DFT results

Task: estimate the r2SCAN result for Ba₃In₈Zn₃ [Immm].
Answer: reflectance (450 nm) 65 %, reflectance (550 nm) 65 %, reflectance (633 nm) 66 % and reflectance (650 nm) 66 %

Q: What does r2SCAN give for Al₅PdZr [P4/mmm]?
A: The reflectance (450 nm) is 48 %, the reflectance (550 nm) is 50 %, the reflectance (633 nm) is 52 % and the reflectance (650 nm) is 52 %.

Task: estimate the r2SCAN result for ZrZn2In [P4/mmm].
Answer: reflectance (450 nm) 50 %, reflectance (550 nm) 50 %, reflectance (633 nm) 42 % and reflectance (650 nm) 41 %

Q: What does r2SCAN give for TeTiZr [Pnma]?
A: The reflectance (450 nm) is 53 %, the reflectance (550 nm) is 54 %, the reflectance (633 nm) is 54 % and the reflectance (650 nm) is 54 %.

Q: What does r2SCAN give for Ga₂Nb [I4₁/amd]?
A: The reflectance (450 nm) is 41 %, the reflectance (550 nm) is 51 %, the reflectance (633 nm) is 55 % and the reflectance (650 nm) is 57 %.

Q: What does r2SCAN give for B₄LuRh₄ [I4₁/acd]?
A: The reflectance (450 nm) is 53 %, the reflectance (550 nm) is 53 %, the reflectance (633 nm) is 52 % and the reflectance (650 nm) is 52 %.

Q: What does r2SCAN give for Al₂Cu₅Ga [I4/mmm]?
A: The reflectance (450 nm) is 60 %, the reflectance (550 nm) is 61 %, the reflectance (633 nm) is 63 % and the reflectance (650 nm) is 63 %.

Task: estimate the r2SCAN result for ordered Ta₀.₅Nb₀.₅Mo₂ [Cmmm].
Answer: reflectance (450 nm) 60 %, reflectance (550 nm) 55 %, reflectance (633 nm) 58 % and reflectance (650 nm) 58 %

Task: estimate the r2SCAN result for NdZn₃ [Pnma].
Answer: reflectance (450 nm) 55 %, reflectance (550 nm) 54 %, reflectance (633 nm) 56 % and reflectance (650 nm) 56 %

Task: estimate the r2SCAN result for Au₃Ga₂Mg₃ [C2/m].
Answer: reflectance (450 nm) 81 %, reflectance (550 nm) 82 %, reflectance (633 nm) 81 % and reflectance (650 nm) 81 %

Task: estimate the r2SCAN result for In₂Pt₂Zn [P3̄m1].
Answer: reflectance (450 nm) 54 %, reflectance (550 nm) 46 %, reflectance (633 nm) 39 % and reflectance (650 nm) 41 %

Task: estimate the r2SCAN result for EuGdMg₂ [P4/mmm].
Answer: reflectance (450 nm) 45 %, reflectance (550 nm) 46 %, reflectance (633 nm) 48 % and reflectance (650 nm) 48 %